First-principles data

rev-vdW-DF2 predicts that the reaction HfI* → Hf* + I* on Si-terminated HfSi(210) (axes b < c < a) has a Hf-I distance in the transition state (breaking bond) of 4.19 Å, a magnitude of the transition state's imaginary frequency (rigid slab) of 24 cm-1, a net Bader charge on the adsorbate in the transition state of -0.02 e and a zero-point correction to the forward barrier of -0.01 eV.